{"compound": "ordered PbS0.625Se0.375", "space_group": "P-1", "system": "neutral S vacancy (site 2 of 3), 32-atom host supercell", "method": "HSE06", "calculated maximum bandgap in the neighbourhood of the Fermi energy [eV]": 0.268, "calculated E_gap (HOMO-LUMO) [eV]": 0.268}
{"compound": "TaNb4C5", "space_group": "R-3m", "system": "neutral C vacancy (site 2 of 3), 40-atom cell", "method": "HSE06", "D(E) averaged from about 0.4 eV below to about 0.4 eV above E_F [states/eV per atom]": 0.308}
{"compound": "PtTiSO3", "space_group": "Cm", "method": "r2SCAN", "formation energy from the elements [eV per atom]": -1.52}
{"compound": "BaTeSe2 (001)", "space_group": "C2/c", "system": "film 14.4 angstroms in thickness", "method": "HSE12", "remark": "doubtful: it includes the strain energy of another functional's geometry", "surface energy [J m-2]": 0.14}
{"compound": "ordered Hf0.875Ti0.125C", "space_group": "C2/m", "system": "Zr dopant on a Hf site (site 4 of 4), 1 in every 14 substituted", "method": "PBEsol", "D(E) averaged from about 0.4 eV below to about 0.4 eV above E_F [states/eV per atom]": 0.152}
{"compound": "Ti4C2AsSe", "space_group": "P-6m2", "system": "neutral Ti vacancy (site 2 of 2), vs. pure elements, 32 atoms/cell", "method": "r2SCAN", "E_form [eV]": 5.12}
{"compound": "Mg2CoBr6 (magnesium cobalt bromide)", "space_group": "P-31m", "system": "ultrathin sheet, 2 monolayers", "method": "HSEsol", "maximum local spin moment [μ_B]": 2.649}
{"compound": "Cd2HgS3 (cadmium mercury sulfide)", "space_group": "Cmc21", "system": "(010)-oriented surface, film 7.2 angstroms in thickness", "method": "PBEsol", "surface energy [J m-2]": 0.31}
{"compound": "GaO", "space_group": "Immm", "system": "(010) surface, 7.9 Å film", "method": "PBEsol", "EA [eV]": 3.38}
{"compound": "Ba-Au-In-Bi compound BaAu2InBi", "space_group": "I-4m2", "method": "PET-OMat-S (machine-learned potential)", "lowest zone-centre optic mode frequency (negative when imaginary) [cm⁻¹]": 31.43}
{"compound": "La2RhAu3Zn4", "space_group": "P-4m2", "system": "neutral La-on-Zn antisite (site 2 of 3), 30-atom cell", "method": "r2SCAN", "D(E) averaged from about 0.4 eV below to about 0.4 eV above E_F [states/eV per atom]": 0.602}
{"compound": "ordered Ga0.75Al0.25P0.5Sb0.5", "space_group": "Pmm2", "system": "neutral Sb-on-P antisite defect (next to 2 Al and 2 Ga), 32-atom host supercell", "method": "r2SCAN", "mean outward relaxation of the nearest neighbours around the defect [Å]": 0.198, "maximum change in position of a host atom [Å]": 0.205}
{"compound": "TiPtTe4", "space_group": "P-3m1", "system": "Sb substituting for Pt, 1 in 4", "method": "HSE06+D3(BJ)", "substitution energy [eV]": 2.04}
{"compound": "ordered InP0.5As0.5", "space_group": "Pmm2", "system": "neutral In-on-P antisite defect (site 2 of 3), vs. pure elements, 32 atoms/cell", "method": "r2SCAN", "remark": "doubtful", "E_form [eV]": 2.49}
{"compound": "Ta-Cr compound Ta4Cr3", "space_group": "P6/mmm", "system": "neutral Cr vacancy, 28-atom host supercell", "method": "r2SCAN", "D(E) averaged from about 0.4 eV below to about 0.4 eV above E_F [states/eV per atom]": 0.910}
{"compound": "ordered Hf1.5Zr1.5ZnO", "space_group": "Cm", "method": "PBEsol", "D(E) averaged from about 0.4 eV below to about 0.4 eV above E_F [states/eV per atom]": 0.660, "modulus of rigidity (Hill average) [GPa]": 81.55, "isotropic Young's modulus in the Voigt–Reuss–Hill (VRH) scheme [GPa]": 207.5, "maximum zone-centre vibrational frequency of the computational cell [cm⁻¹]": 461.4, "mixing enthalpy with respect to Cmcm Zr3ZnO and Cmcm Hf3ZnO [meV/atom]": -0.033, "Voigt-Reuss-Hill Poisson ratio ν_VRH": 0.272}
{"compound": "Sr-Co-Ni compound SrCoNi2", "space_group": "R-3m", "system": "(11-20)-oriented surface, film 4.0 angstroms in thickness", "method": "r2SCAN", "net spin moment [μB per atom]": 0.80}
{"compound": "BiTeS", "space_group": "C2/m", "method": "PBEsol", "minimum distance between any two atoms [Å]": 2.697}
{"compound": "Ga3P2As", "space_group": "C2/m", "method": "r2SCAN", "lattice parameter a [Å]": 13.11, "lattice parameter b [Å]": 3.897, "unit-cell edge length c [Å]": 11.08}
{"compound": "Ba3Ir4Ge16 (barium iridium germanide)", "space_group": "Fmmm", "system": "neutral Ge vacancy (site 4 of 4), 46-atom host supercell", "method": "PBEsol", "D(E) averaged from about 0.4 eV below to about 0.4 eV above E_F [states/eV per atom]": 0.430}
{"compound": "ordered In0.125Ga0.25Al0.625As", "space_group": "Cm", "system": "Zn dopant on an Al site (site 1 of 5), 1 in every 10 substituted", "method": "PBEsol", "calculated maximum bandgap in the neighbourhood of the Fermi energy [eV]": 0.863, "calculated E_gap (HOMO-LUMO) [eV]": 0.000}
{"compound": "Sc2V3O8 (scandium vanadium oxide)", "space_group": "C2/m", "system": "(100)-oriented surface, film 14.9 angstroms in thickness", "method": "r2SCAN", "ionisation energy [eV]": 1.43}
{"compound": "Ni3InSnSe2 (nickel indium tin selenide)", "space_group": "R-3m", "system": "neutral Sn-on-Ni antisite defect, 28-atom host supercell", "method": "PBEsol+DMFT", "highest long-lived on-site d-electron moment in the paramagnetic (PM) phase [μ_B]": 0.093, "largest instantaneous d-shell moment m_inst [μ_B]": 0.979}
{"compound": "IrLaSiN", "space_group": "P4/nmm", "system": "Ga dopant on a Si site, 1 in every 8 substituted", "method": "r2SCAN", "lattice parameter a [Å]": 4.029, "unit-cell edge length c [Å]": 8.239, "average distance from the dopant atom to the nearest neighboring atom [Å]": 1.896, "change in average atomic volume [%]": 0.816}